Simulation summary

Task: estimate the SevenNet-l3i5 (machine-learned potential) result for KLaIrO₄ (space group I4mm).
Answer: polycrystalline shear modulus in the Voigt-Reuss-Hill approximation 47.92 GPa, Young's modulus (Voigt–Reuss–Hill average) 127.1 GPa, C11 216.3 GPa, C12 47.97 GPa, C13 82.93 GPa and C33 246.4 GPa

Q: What does GFN1-xTB (tight binding) give for Si (space group C2/m)?
A: The polycrystalline shear modulus in the Voigt-Reuss-Hill approximation is 39.73 GPa, the Young's modulus (Voigt–Reuss–Hill average) is 100.8 GPa, the Poisson's ratio (Voigt–Reuss–Hill average) is 0.269, the Vickers hardness (empirical model) is 6.000 GPa and the polycrystalline longitudinal sound velocity is 7.847 km/s.
In experiments on Si (Fd-3m), the shear modulus is 66.2 GPa, the Poisson's ratio is 0.23 (polycrystal), the microindentation hardness is 1150 kgf/mm² and the longitudinal speed of sound is 8.43 km/s. In experiments on Si (phase not stated), the Young's modulus is 160 GPa (polycrystal, microscale structure).